Ca$_8$Pd$_2$Bi (C2/m) by r2SCAN meta-GGA => Bader volume averaged over Ca sites 19.7 Å^3, Bader volume averaged over Pd sites 62.0 Å^3, Bader volume averaged over Bi sites 67.8 Å^3
MnPaI$_6$ (C2/m) by r2SCAN+U+rVV10 shifted to the HSE06 gap => long-wavelength refractive index 2.06, electronic dielectric constant 4.23, RI at 589 nm 2.12, optical birefringence (λ → ∞) 0.080, optical anisotropy Δn (589 nm) 0.096, Abbe number (ν$_d$) 22
ZnSbF$_5$ (Cc), 121Sb Mössbauer spectrum by r2SCAN meta-GGA => Sb IS vs. InSb -5.97 mm/s, Sb Mössbauer quadrupole coupling constant e²qQ 11.55 mm/s, zz component of the Sb electric-field-gradient tensor in its principal axis system -26.3 ×10²¹ V/m², asymmetry parameter of the electric field gradient at Sb 0.13
ScNi$_2$Zn$_2$ (C2/m) by r2SCAN meta-GGA => cell volume per atom 13.7 Å3/atom
Y$_3$(SeO$_3$)$_4$F (P6$_3$) by r2SCAN meta-GGA => calculated VBM–CBM gap 5.23 eV
KPaBr$_5$ (C2/c) by r2SCAN+rVV10 => absolute value of the spin moment μ$_S$ at the Pa site (SOC included) 0.89 μB
Sr$_3$Fe$_2$IrO$_9$ (P$\bar{3}$m1) by r2SCAN+U => zz component of the Fe electric-field-gradient tensor in its principal axis system 1.65 ×10²¹ V/m², asymmetry parameter of the electric field gradient at Fe 0.00
Sm$_2$NiGa$_9$Ge$_2$ (P4/nmm) by r2SCAN meta-GGA => R at λ = 450 nm 61 %, R at λ = 550 nm 62 %, R at λ = 633 nm 64 %, R at λ = 650 nm 64 %